First-principles data

We ran DD-PBE0 on HSE06 geometries on a Hf interstitial (Hf<sub>i</sub>) in Si (charge +2, spin 1, about C3v symmetry, nucleus: Si with 4 Si at 2.34 to 2.45 Å and 1 Hf at 2.85 Å, 2.85 Å from the atom with the most spin, mean of 3 alike) (remark: the ground state is unsure; the isotropic part lacks core polarization) and found that its ²⁹Si isotropic hyperfine coupling constant is -3.25 MHz and its axial spin-dipolar term b of the ²⁹Si A-tensor (A∥ = a<sub>iso</sub> + 2b) is -6.15 MHz.